| crystal | case | theory | remark | Zr 3d5/2 chemical shift referenced to the substrate's own Zr 3d5/2 line [eV] | initial-state component of the Zr 3d5/2 binding energy shift with respect to the substrate line [eV] | final-state term of ΔE_B(Zr 3d5/2) relative to the substrate peak [eV] |
|---|---|---|---|---|---|---|
| clean m-ZrO2(-111) | surface Zr atom (bonded to 6 O, and to Cl of the adsorbate; 1.3 Å below the adsorbate-free surface's top heavy atom; one of 2 alike) beside intact adsorbed MoOCl4, coverage = 0.75/nm2 | r2SCAN ΔSCF on r2SCAN+rVV10 geometries | its lab check passed, but had no case like this; partly dissociated, with a bond stretched by over 18%; less sure for a transition metal in a compound | 0.01 | 0.04 | -0.03 |